Crystal & Theory & Remark & Result \\
\hline
Cu(111) with one in four surface atoms substituted by Cr & PBEsol & the added element's arrangement is assumed & ε_d − E_F of surface-layer Cr 0.40 eV; ε_d − E_F of surface-layer Cu -2.69 eV \\
Ta(110) with Cr in a quarter of its top layer & PBEsol & the added element's arrangement is assumed & ε_d − E_F of surface-layer Cr 0.36 eV; ε_d − E_F of surface-layer Ta 1.11 eV \\
Mo(110) with one in four surface atoms substituted by Cr & PBEsol & the added element's arrangement is assumed & ε_d − E_F of surface-layer Cr -0.12 eV; ε_d − E_F of surface-layer Mo -0.21 eV \\